Simulation summary

Q: What does DFT (r2SCAN) give for AgCrZrS4 (Imma)?
A: The mean spins with what they induce (Cr) is 3 μB.

Q: What does DFT (r2SCAN) give for Mg3In2Ga (No. 65)?
A: The width of hyperbolic range is 0.07 eV and the mean interband ε2 from 800 to 2500 nm is 20.